First-principles data

Task: estimate the RPBE result for Cl substituting for Al at the Σ3 (112)[1-10] symmetric tilt grain boundary in RhAl with the CsCl structure (0.87 nm² per solute atom) (remark: not checked against measurements).
Answer: segregation energy at the most stable site, relative to a substitutional site in bulk RhAl (negative = favorable segregation) -0.78 eV